DFT results

At the DFT-r2SCAN level, La₃Al₃Sn₂ (Cmcm, no. 63) shows an average Bader volume of La of 26.1 Å^3, an average Bader volume of Al of 22.3 Å^3 and an average Bader volume of Sn of 38.2 Å^3.

According to DFT-r2SCAN, Pb5(PO4)3Cl (P63/m) has a shear modulus G of 29.1 GPa, a modulus of elasticity of 74.8 GPa, a Poisson's ratio σ of 0.28, a mass density of 7.06 g/cc, an inverse volume compressibility of 56.7 GPa and an elastic anisotropy index Aᵁ of 0.07. In experiments on Pb5(PO4)3Cl (P63/m), the density is 7 g/cm³ (pyromorphite, specific gravity).

According to r2SCAN+rVV10, Sr₂SeBr₂F (Ibam, no. 72) has an average net Bader charge per Sr atom of 1.60 e, an average net Bader charge per Se atom of -0.75 e, an average net Bader charge per Br atom of -0.79 e and an average net Bader charge per F atom of -0.87 e.

According to r2SCAN+rVV10, Sr₃In₂As₄ (C2/c, no. 15) has an electric field gradient (EFG) V_zz at indium nuclei of 2.75 ×10²¹ V/m², a (V_xx − V_yy)/V_zz at the In site of 0.77, an In NQCC (absolute value) of 51.4 MHz and a maximum indium nuclear quadrupole resonance (NQR) frequency of 8.14 MHz.

At the DFT-r2SCAN level, Zn₁₇Ga₂ (R3̄m, no. 166) shows an electronic density of states at the Fermi level N(E_F) of 0.27 per eV per atom.

At the r2SCAN+rVV10 level, Ca₂ZnSbAs (P2₁/m, no. 11) shows a hole effective mass along b of 0.094 m0, a m_h* (3° from a*) of 0.68 m0 and a hole effective mass m_h* at 3° from [001] of 0.73 m0.

At the DFT-r2SCAN level, LaMg8Pd4 (I4/mmm) shows an average Bader volume of La of 25.8 Å^3, an average Bader volume of Mg of 9.3 Å^3 and an average Bader volume of Pd of 38.0 Å^3.

According to r2SCAN+rVV10, SrLa₃Te₄ (Cmmm, no. 65) has a calculated bandgap energy of 0.00 eV.

According to DFT-r2SCAN, Sc₃NiIr (Pmmn, no. 59) has a Sc 3d PDOS per atom integrated over occupied states of 1.8, an occupied Sc 3d band center relative to the Fermi level of -1.99 eV, a Ni 3d PDOS per atom integrated over occupied states of 8.8, an occupied Ni 3d band center relative to the Fermi level of -2.11 eV, an Ir 5d PDOS per atom integrated over occupied states of 8.1 and an occupied Ir 5d band center relative to the Fermi level of -3.07 eV.

At the DFT-r2SCAN level, Y₃Mg₃RhCuAl (P6̄, no. 174) shows a volume-specific absorption cross-section σ_abs/V of a small sphere in H₂O (400–700 nm) of 21 μm²/μm³ and a volume-specific absorption cross-section σ_abs/V of a small sphere in H₂O (700–1350 nm) of 5.3 μm²/μm³.

According to DFT-r2SCAN, Cu₂UO₂(PO₄)₂ (C2/m, no. 12) has an electron DOS mass m_de of 12 m0, a CB effective density of states at 300 K of 1.1e+21 cm⁻³, a ΔE to next CB (same spin) of 0.00 eV, a valence-band hole effective mass of 7.4 m0, a valence-band density-of-states effective mass of 8.7 m0 and a valence-band effective DOS at 300 K of 6.5e+20 cm⁻³.

At the DFT-r2SCAN level, K₂HgAcF₈ (P1̄, no. 2) shows a first-neighbor distance r(Hg–F) of 2.06 Å, a first-neighbor distance r(Ac–F) of 2.43 Å and a first-neighbor distance r(K–F) of 2.60 Å.

At the DFT-r2SCAN level, Y₆AgZn₅ (Cmmm, no. 65) shows a first-neighbor distance r(Y–Zn) of 3.07 Å and a first-neighbor distance r(Y–Ag) of 3.11 Å.

At the DFT-r2SCAN level, Sc4SbN2S (P-6m2) shows a N 2p PDOS per atom integrated over occupied states of 4.2, an occupied N 2p band center relative to the Fermi level of -4.33 eV, a S 3p PDOS per atom integrated over occupied states of 4.8 and an occupied S 3p band center relative to the Fermi level of -4.82 eV.

According to DFT-r2SCAN, Pd₁₅Cu₄Au (P4/mmm, no. 123) has an atomic volume of 14.4 Å3/atom.

At the DFT-r2SCAN level, Mg₃CuAg₄ (I4/mmm, no. 139) shows an average Bader volume of Mg of 6.1 Å^3, an average Bader volume of Cu of 14.8 Å^3 and an average Bader volume of Ag of 25.6 Å^3.

According to r2SCAN+rVV10, Cs6PdSb2 (R-3m) has a real part of the dielectric constant at a wavelength of 633 nm of 6.3 and an optical dielectric constant (imaginary part, 633 nm) of 3.9.

According to r2SCAN+rVV10, KMgSb (P4/nmm, no. 129) has a rate of change of the band gap with pressure of 14.0 meV/GPa, a calculated dE_g/d ln V of -0.37 eV, a calculated a_V (lowest direct gap) of -0.55 eV and an inverse volume compressibility of 26.6 GPa.

At the r2SCAN+U level, Ti15TaO32 (P-4m2) shows a single-crystal elastic constant C11 of 367 GPa, a single-crystal elastic constant C12 of 148 GPa, a single-crystal elastic constant C13 of 147 GPa, a single-crystal elastic constant C33 of 213 GPa, a single-crystal elastic constant C44 of 49.6 GPa and a single-crystal elastic constant C66 of 62.3 GPa.

At the DFT-r2SCAN level, TiRu5Al4 (P4/mmm) shows a shear modulus G of 113 GPa, a modulus of elasticity of 290 GPa, a Poisson's ratio σ of 0.28, a mass density of 8.13 g/cc, an inverse volume compressibility of 223 GPa and an elastic anisotropy index Aᵁ of 0.02.

According to DFT-r2SCAN, MgPt₃O₆ (Cmmm, no. 65) has a Pt 5d PDOS per atom integrated over occupied states of 7.9, a centre of gravity of the occupied Pt 5d states with respect to the top of the valence band of -4.18 eV, an O 2p PDOS per atom integrated over occupied states of 4.9 and a centre of gravity of the occupied O 2p states with respect to the top of the valence band of -5.42 eV.

According to r2SCAN+rVV10, C₁₂H₁₂BIN₈Pb (P1̄, no. 2) has a single-crystal elastic constant C24 of 1.0 GPa, a single-crystal elastic constant C25 of 1.2 GPa, a single-crystal elastic constant C26 of 7.6 GPa, a single-crystal elastic constant C34 of -0.2 GPa, a single-crystal elastic constant C35 of -1.4 GPa and a single-crystal elastic constant C36 of -0.4 GPa.

According to DFT-r2SCAN, AgAuGa₂S₄ (I4̄, no. 82) has an Ag 4d PDOS per atom integrated over occupied states of 9.8, a centre of gravity of the occupied Ag 4d states with respect to the top of the valence band of -3.20 eV, an Au 5d PDOS per atom integrated over occupied states of 9.7, a centre of gravity of the occupied Au 5d states with respect to the top of the valence band of -2.88 eV, a Ga 4s PDOS per atom integrated over occupied states of 1.0 and a centre of gravity of the occupied Ga 4s states with respect to the top of the valence band of -8.37 eV.

At the DFT-r2SCAN level, Gd₂ThMg (P4/mmm, no. 123) shows a volume-specific absorption cross-section σ_abs/V of a small sphere in H₂O (400–700 nm) of 15 μm²/μm³ and a volume-specific absorption cross-section σ_abs/V of a small sphere in H₂O (700–1350 nm) of 4.2 μm²/μm³.

At the DFT-r2SCAN level, ScHf₂TaC₄ (P2/m, no. 10) shows a first-neighbor distance r(Ta–C) of 2.24 Å, a first-neighbor distance r(Hf–C) of 2.28 Å and a first-neighbor distance r(Sc–C) of 2.30 Å.

According to DFT-r2SCAN, Cs₂CaV₂O₇ (P2₁/c, no. 14) has an electron effective mass of 19.00 m0.

At the DFT-HSE06 level, NiAl₂O₄ (Imma, no. 74) shows a calculated smallest direct gap of 4.03 eV.

According to DFT-r2SCAN, WMo (P21/m) has a shear modulus G of 143 GPa, a modulus of elasticity of 371 GPa, a Poisson's ratio σ of 0.29, a mass density of 14.7 g/cc, an inverse volume compressibility of 297 GPa and an elastic anisotropy index Aᵁ of 0.10.

According to DFT-r2SCAN, ZrTa2Tc3 (P4/mmm) has an electronic density of states at the Fermi level N(E_F) of 0.46 per eV per atom.

At the r2SCAN shifted to the HSE06 gap level, AgBiS₂ (C2/c, no. 15) shows a long-wavelength limit of the optical refractive index n_∞ of 3.21, a high-frequency dielectric constant of 10.3, a RI at 589 nm of 3.94, a double refraction at long wavelengths of 0.253, a birefringence at 589 nm of 0.624 and a direct absorption edge (α = 1 μm⁻¹) of 1.95 eV.

At the r2SCAN+U level, Zn₂FeSbO₆ (P2₁/m, no. 11) shows an average Bader volume of Zn of 9.2 Å^3, an average Bader volume of Fe of 7.5 Å^3, an average Bader volume of Sb of 8.8 Å^3 and an average Bader volume of O of 11.5 Å^3.

According to DFT-r2SCAN, V₄Re (R3̄m, no. 166) has a real part of the dielectric constant at a wavelength of 633 nm of 1.6 and an optical dielectric constant (imaginary part, 633 nm) of 26.